Computed values

crystal  space group  theory  result  observed
CoNi3Si4  Pm  r²SCAN  density 6.11 g/cm3; decomposition energy (negative if stable) 8 meV/atom; E_coh per atom 5.14 eV/atom; electronic density of states at the Fermi level N(EF) 0.25 per eV per atom  -
GeSe  Ama2  r²SCAN+D4  density 5.18 g/cm3; decomposition energy (negative if stable) 35 meV/atom  GeSe (Pnma): density 5.6 g/cm³
HgOsTa₂  P4/nmm  r²SCAN  density 17.58 g/cm3; decomposition energy (negative if stable) 194 meV/atom; E_coh per atom 6.21 eV/atom; electronic density of states at the Fermi level N(EF) 0.51 per eV per atom  -
Li4MgGa2SnO8  P43212  r²SCAN  density 4.90 g/cm3; decomposition energy (negative if stable) 32 meV/atom; E_coh per atom 4.70 eV/atom  -
BeMgC  P6₃/mmc  r²SCAN  density 2.64 g/cm3; E_coh per atom 4.34 eV/atom  -
Ru₂CaO₆  P3̄1m  r²SCAN+rVV10  density 5.01 g/cm3; decomposition energy (negative if stable) 14 meV/atom; E_coh per atom 5.32 eV/atom  -
Ag₃S₄O₁₆  P1̄  r²SCAN  density 3.61 g/cm3; decomposition energy (negative if stable) 40 meV/atom; E_coh per atom 3.82 eV/atom  -
L12 Ir₃V  -  r²SCAN  density 18.85 g/cm3; decomposition energy (negative if stable) 19 meV/atom; E_coh per atom 7.05 eV/atom; electronic density of states at the Fermi level N(EF) 0.44 per eV per atom  -
TcMo₅AgCa₁₇O₃₆  P1  r²SCAN  density 3.90 g/cm3; decomposition energy (negative if stable) 14 meV/atom; E_coh per atom 5.69 eV/atom  -
Sr3SnH2  Cmcm  r²SCAN+rVV10  density 3.98 g/cm3; decomposition energy (negative if stable) 3 meV/atom; E_coh per atom 3.05 eV/atom  -
gamma-BiB₃O₆  -  r²SCAN+rVV10  density 5.96 g/cm3; decomposition energy (negative if stable) 127 meV/atom; E_coh per atom 6.10 eV/atom  BiB3O6 (α, C2): density 5.033 g/cm³ (single crystal)
Hg4Ti6Ta4O25  P-1  r²SCANh  density 7.50 g/cm3; decomposition energy (negative if stable) 45 meV/atom  -